Computed values

Crystal & Case & Theory & Remark & Stretching force constant between Ta and As (the 4 nearest As) [eV/Å²] \\
\hline
zinc blende InAs & Ta replacing In (Ta$_{In}$), net charge +2 e & DFT-PBEsol & from a small supercell, whose images affect the defect strongly; the host's gap nearly or wholly closes in this functional & 8.9 \\